formula & system & theory & result \\
\hline
third transition structure of aqueous OH⁻ cleaving the Ge-Si bond of Ge(SiH₃)₂(OH)-SiH₃ (SiGe cluster model) with N(CH₃)₄⁺ present & 3 further explicit waters, etchant at 1 mol/L, its parts already together, associative path; at this point: H transfer & ωB97M-V/SMD//B3LYP-D4 & partial charge on the central Ge from IAO population analysis 0.82 e; q_IAO(leaving Si) 0.01 e \\
reaction intermediate for Ge–Si bond cleavage by NH₂O⁻ in the SiGe cluster model GeH₃-SiH₃ in aqueous solution & 3 further explicit waters, etchant at 1 mol/L, direct path with no adduct; at this point: with the bond broken and a new group on the center & ωB97M-V/SMD//B3LYP-D4 & partial charge on the central Ge from IAO population analysis 0.82 e; q_IAO(leaving Si) -0.32 e; Wiberg bond order of the new Ge–O bond 0.68 \\
third transition state in the aqueous cleavage of the Ge-Ge bond of GeH2-Ge on an edge of a ten-atom cage cut from germanium and capped with H, as on a (100) face (a cluster model of germanium) by water & 3 further explicit waters, in pure water, direct path with no adduct; at this point: H transfer & ωB97M-V/SMD//B3LYP-D4 & partial charge on the central Ge from IAO population analysis 0.68 e; q_IAO(leaving Ge) -0.20 e \\
the third transition state in the aqueous cleavage of the Ge-Ge bond of Ge(OH)-Ge at a corner of a ten-atom cage cut from germanium and capped with H, as on a (111) face (a cluster model of germanium) by water & 3 further explicit waters, in pure water, associative path; at this point: H transfer & ωB97M-V/SMD//B3LYP-D4 & partial charge on the central Ge from IAO population analysis 0.89 e; q_IAO(leaving Ge) -0.34 e \\
the intermediate in the aqueous cleavage of the Ge-Ge bond of Ge(GeH3)2(OH)-GeH3 (a cluster model of germanium) by water (helped by H3PO4) & 3 further explicit waters, etchant at 1 mol/L, direct path with no adduct; at this point: with the bond broken and a new group on the center & ωB97M-V/SMD//B3LYP-D4 & partial charge on the central Ge from IAO population analysis 0.88 e; q_IAO(leaving Ge) -0.27 e \\